Compound & Symmetry & Theory & E_f [eV atom⁻¹] & expt. \\
\hline
Cr2PtAu5 & I4/mmm & OFR2 & 0.00 & - \\
NaCa2PO & P4/mmm & DFT-PBEsol & -1.65 & - \\
Ca2SCl2 & P-3m1 & r2SCAN+D3(BJ) & -2.70 & - \\
fluorite-type barium dibromide & Fm-3m & RPA@r2SCAN & -2.66 & BaBr2 (Pnma): formation enthalpy -755 kJ/mol, or -2.61 eV/atom (298 K) \\